First-principles data

Formula  Symmetry  Case  Method  Remark  Result
Pb₂HfTiO₆  P4mm  +1.6% biaxial strain in the (110) plane  r2SCANh  -  calculated smallest direct gap 3.921 eV
RbMg₄ScAs₄  P2/m  +1% biaxial strain in the (001) plane  DFT (PBE)  -  m_h* (harmonic average over directions) 0.211 m_e
ordered Sn₀.₅Ge₀.₅O₂  -  isolated sheet  rigid-ion Morse (force field)  without LO-TO splitting  maximum zone-center phonon frequency (no LO-TO splitting) 794 cm⁻¹
ordered AlP₀.₆As₀.₄  I4̄m2  -  rSCAN  -  formation enthalpy -0.7 eV atom⁻¹
Cr₅FeAs₃  Imm2  -  DFT (PBE)  -  average volume per atom 13 Å³ per atom
Ga2AlAs3  Imm2  -  DFT (PBEsol)  -  Voigt–Reuss–Hill shear modulus 41.73 GPa; Young's modulus E in the Hill approximation 104.6 GPa
Hf₂P₃I₃  Pm  -  optB88-vdW  -  calculated smallest direct gap 0.437 eV
FeCoPtNi  Pmmm  -0.5% uniaxial strain along [010]  DFT (PBEsol)  -  average volume per atom 12 Å³ per atom